Pb5SeS4 (C2/m, monoclinic) was studied in r2SCAN+rVV10, where its convex hull distance ΔE_hull equals 3 meV atom⁻¹, its crystal binding energy relative to isolated atoms equals 3.72 eV atom⁻¹, its density ρ equals 7.72 g/cm3 and its DFT+SOC formation energy equals -0.551 eV atom⁻¹.